DFT results

Calculations on the band of the antisymmetric Si-O stretch of O bonded to two Si (one mode per cell) at the reacting site before the step O-SiH3* + H2O → O-SiH2(OH)* + H2 (earlier: SiH3(NiPr2) binds at O-H and loses NiPr2 as HNiPr2) on α-cristobalite SiO2(101) with 4.9 single silanols per nm² (1.6 nm² cell) with PBEsol (remark: such values missed their lab check in r2SCAN+rVV10) yield a harmonic wavenumber of 1142 cm⁻¹.